Task: estimate the r2SCAN-D4//PBE0-D3(BJ) result for the gas-phase reaction Al(CH2tBu)Cl2 → AlCl2 + CH2tBu (remark: not checked against measurements).
Answer: ΔH_diss(298 K) of the bond 306.9 kJ mol⁻¹

Q: What does CCSD(T)//PBE0-D3(BJ) give for the gas-phase reaction Cu(nacnac)(PF3) → Cu(nacnac) + PF3 (nacnac: N,N'-dimethyl-2,4-pentanediiminato)?
A: The ΔH_diss(298 K) of the bond is 116.9 kJ mol⁻¹.

Task: estimate the PBE0-D3(BJ) result for the gas-phase reaction Sn(iBu)Cl3 → SnCl3 + iBu.
Answer: ΔH_diss(298 K) of the bond 268.0 kJ mol⁻¹ and ΔS of reaction at T = 298 K and p = 1 bar 189 J/(mol K)

Task: estimate the ωB97M-V//PBE0-D3(BJ) result for the gas-phase reaction In(OH) → In + OH (remark: not checked against measurements; spin-orbit coupling is treated only roughly).
Answer: ΔH_diss(298 K) of the bond 389.9 kJ mol⁻¹, Δ_rG (298 K, 1 bar) 360 kJ mol⁻¹, Δ_rG (500 K, 1 bar) 339 kJ mol⁻¹ and Δ_rG (700 K, 1 bar) 318 kJ mol⁻¹

Q: What does ωB97M-V//PBE0-D3(BJ) give for the gas-phase reaction Zr(MeCp)F3 → Zr(MeCp)F2 + F (remark: not checked against measurements)?
A: The ΔH_diss(298 K) of the bond is 627.5 kJ mol⁻¹, the Δ_rG (298 K, 1 bar) is 584 kJ mol⁻¹, the Δ_rG (500 K, 1 bar) is 555 kJ mol⁻¹ and the Δ_rG (700 K, 1 bar) is 527 kJ mol⁻¹.

Task: estimate the ωB97M(2)//PBE0-D3(BJ) result for the gas-phase reaction HfF4(NH2Me) → HfF4 + MeNH2 (remark: not checked against measurements).
Answer: ΔH_diss(298 K) of the bond 113.4 kJ mol⁻¹

Q: What does CCSD(T)//PBE0-D3(BJ) give for the gas-phase reaction TeBr → Te + Br (remark: spin-orbit coupling is treated only roughly)?
A: The ΔH_diss(298 K) of the bond is 211.3 kJ mol⁻¹.

Task: estimate the ωB97M-V//PBE0-D3(BJ) result for the gas-phase reaction In(NMe2)(OH)2 → In(NMe2)(OH) + OH (remark: not checked against measurements).
Answer: ΔH_diss(298 K) of the bond 355.0 kJ mol⁻¹, Δ_rG (298 K, 1 bar) 308 kJ mol⁻¹, Δ_rG (500 K, 1 bar) 275 kJ mol⁻¹ and Δ_rG (700 K, 1 bar) 242 kJ mol⁻¹

Q: What does r2SCAN-D4//PBE0-D3(BJ) give for the gas-phase reaction Ga(dmap) → Ga + dmap (dmap: 1-dimethylamino-2-propoxo) (remark: not checked against measurements)?
A: The ΔH_diss(298 K) of the bond is 401.4 kJ mol⁻¹.

Task: estimate the PBE0-D3(BJ) result for the gas-phase reaction LaCl3(NMe3) → LaCl3 + NMe3 (remark: not checked against measurements).
Answer: ΔH_diss(298 K) of the bond 137.5 kJ mol⁻¹ and ΔS of reaction at T = 298 K and p = 1 bar 167 J/(mol K)

Q: What does r2SCAN-D4//PBE0-D3(BJ) give for the gas-phase reaction V(NEt2)4 → V(NEt2)3 + NEt2 (remark: not checked against measurements)?
A: The ΔH_diss(298 K) of the bond is 287.1 kJ mol⁻¹.

Q: What does CCSD(T)//PBE0-D3(BJ) give for the gas-phase reaction TaCl4Br → TaCl3Br + Cl?
A: The ΔH_diss(298 K) of the bond is 344.7 kJ mol⁻¹.

Q: What does ωB97M-V//PBE0-D3(BJ) give for the gas-phase reaction W(O)H4 → W(O)H3 + H (remark: not checked against measurements)?
A: The ΔH_diss(298 K) of the bond is 263.5 kJ mol⁻¹, the Δ_rG (298 K, 1 bar) is 226 kJ mol⁻¹, the Δ_rG (500 K, 1 bar) is 201 kJ mol⁻¹ and the Δ_rG (700 K, 1 bar) is 174 kJ mol⁻¹.

Task: estimate the PBE0-D3(BJ) result for the gas-phase reaction In(CF3)Cl2 → InCl2 + CF3 (remark: not checked against measurements).
Answer: ΔH_diss(298 K) of the bond 211.2 kJ mol⁻¹ and ΔS of reaction at T = 298 K and p = 1 bar 157 J/(mol K)

Task: estimate the r2SCAN-D4//PBE0-D3(BJ) result for the gas-phase reaction ZrCl3Br → ZrCl2Br + Cl (remark: not checked against measurements).
Answer: ΔH_diss(298 K) of the bond 480.7 kJ mol⁻¹

Q: What does ωB97M(2)//PBE0-D3(BJ) give for the gas-phase reaction Ir(C5Me5)(CO)2 → Ir(C5Me5)(CO) + CO (remark: not checked against measurements; a ground state's spin is unsure)?
A: The ΔH_diss(298 K) of the bond is 288.5 kJ mol⁻¹.

Task: estimate the CCSD(T)//PBE0-D3(BJ) result for the gas-phase reaction P(vinyl)3 → P(vinyl)2 + vinyl (remark: not checked against measurements).
Answer: ΔH_diss(298 K) of the bond 307.9 kJ mol⁻¹

Q: What does CCSD(T)//PBE0-D3(BJ) give for the gas-phase reaction AgCl(PH3) → AgCl + PH3 (remark: not checked against measurements)?
A: The ΔH_diss(298 K) of the bond is 133.3 kJ mol⁻¹.

Q: What does CCSD(T)//PBE0-D3(BJ) give for the gas-phase reaction PCl2(OH) → PCl2 + OH (remark: not checked against measurements)?
A: The ΔH_diss(298 K) of the bond is 402.5 kJ mol⁻¹.

Q: What does CCSD(T)//PBE0-D3(BJ) give for the gas-phase reaction HfF2(OH)2 → HfF2(OH) + OH (remark: not checked against measurements)?
A: The ΔH_diss(298 K) of the bond is 557.3 kJ mol⁻¹.

Q: What does ωB97M-V//PBE0-D3(BJ) give for the gas-phase reaction Fe(iPr-fmd)3 → Fe(iPr-fmd)2 + iPr-fmd (iPr-fmd: N,N'-diisopropylformamidinato) (remark: not checked against measurements; a ground state's spin is unsure)?
A: The ΔH_diss(298 K) of the bond is 183.3 kJ mol⁻¹, the Δ_rG (298 K, 1 bar) is 110 kJ mol⁻¹, the Δ_rG (500 K, 1 bar) is 60 kJ mol⁻¹ and the Δ_rG (700 K, 1 bar) is 11 kJ mol⁻¹.

Task: estimate the ωB97M-V//PBE0-D3(BJ) result for the gas-phase reaction AlF3(C2H4) → AlF3 + C2H4 (remark: this method missed its lab check).
Answer: ΔH_diss(298 K) of the bond 69.7 kJ mol⁻¹, Δ_rG (298 K, 1 bar) 32 kJ mol⁻¹, Δ_rG (500 K, 1 bar) 6 kJ mol⁻¹ and Δ_rG (700 K, 1 bar) -20 kJ mol⁻¹

Q: What does ωB97M-V//PBE0-D3(BJ) give for the gas-phase reaction AlFCl2 → AlFCl + Cl (remark: not checked against measurements)?
A: The ΔH_diss(298 K) of the bond is 490.0 kJ mol⁻¹, the Δ_rG (298 K, 1 bar) is 449 kJ mol⁻¹, the Δ_rG (500 K, 1 bar) is 421 kJ mol⁻¹ and the Δ_rG (700 K, 1 bar) is 393 kJ mol⁻¹.

Task: estimate the ωB97M(2)//PBE0-D3(BJ) result for the gas-phase reaction Mo(CO)5(OH2) → Mo(CO)5 + H2O (remark: this method missed its lab check).
Answer: ΔH_diss(298 K) of the bond 79.0 kJ mol⁻¹

Task: estimate the ωB97M-V//PBE0-D3(BJ) result for the gas-phase reaction ZrF4(PH3) → ZrF4 + PH3 (remark: not checked against measurements).
Answer: ΔH_diss(298 K) of the bond 35.7 kJ mol⁻¹, Δ_rG (298 K, 1 bar) -1 kJ mol⁻¹, Δ_rG (500 K, 1 bar) -27 kJ mol⁻¹ and Δ_rG (700 K, 1 bar) -53 kJ mol⁻¹

Task: estimate the ωB97M-V//PBE0-D3(BJ) result for the gas-phase reaction Mo(CO)5(PF3) → Mo(CO)5 + PF3 (remark: this method missed its lab check).
Answer: ΔH_diss(298 K) of the bond 154.9 kJ mol⁻¹, Δ_rG (298 K, 1 bar) 110 kJ mol⁻¹, Δ_rG (500 K, 1 bar) 77 kJ mol⁻¹ and Δ_rG (700 K, 1 bar) 44 kJ mol⁻¹

Task: estimate the CCSD(T)//PBE0-D3(BJ) result for the gas-phase reaction BMe2(Me-amd) → BMe2 + Me-amd (Me-amd: N,N'-dimethylacetamidinato) (remark: not checked against measurements; the program warned about an electronic state).
Answer: ΔH_diss(298 K) of the bond 518.1 kJ mol⁻¹

Q: What does PBE0-D3(BJ) give for the gas-phase reaction InBr3(NH2Me) → InBr3 + MeNH2 (remark: this method missed its lab check)?
A: The ΔH_diss(298 K) of the bond is 125.5 kJ mol⁻¹ and the ΔS of reaction at T = 298 K and p = 1 bar is 150 J/(mol K).

Q: What does PBE0-D3(BJ) give for the gas-phase reaction Cu(OAc) → Cu + OAc (remark: not checked against measurements)?
A: The ΔH_diss(298 K) of the bond is 310.9 kJ mol⁻¹ and the ΔS of reaction at T = 298 K and p = 1 bar is 125 J/(mol K).

Q: What does r2SCAN-D4//PBE0-D3(BJ) give for the gas-phase reaction GeH3(tBu) → GeH3 + tBu?
A: The ΔH_diss(298 K) of the bond is 257.8 kJ mol⁻¹.

Q: What does CCSD(T)//PBE0-D3(BJ) give for the gas-phase reaction TaF2 → TaF + F (remark: a ground state's spin is unsure; spin-orbit coupling is treated only roughly; the program warned about an electronic state)?
A: The ΔH_diss(298 K) of the bond is 654.5 kJ mol⁻¹.

Q: What does CCSD(T)//PBE0-D3(BJ) give for the gas-phase reaction SiMe3(nBu) → SiMe3 + nBu?
A: The ΔH_diss(298 K) of the bond is 371.9 kJ mol⁻¹.